DFT results

According to rev-vdW-DF2, the band of the Mo-N stretch of NH bonded to Mo and N (one mode per cell) at the reacting site after the step O-MoCl4* + N2H4 → O-MoCl3(NHNH2)* + HCl (earlier: MoCl5 binds at O-H and loses Cl as HCl) on α-cristobalite SiO2(101) with 4.9 single silanols per nm² (1.6 nm² cell) (remark: such values missed their lab check in r2SCAN+rVV10; the product may have lower forms) has a harmonic frequency ω of 563 cm⁻¹.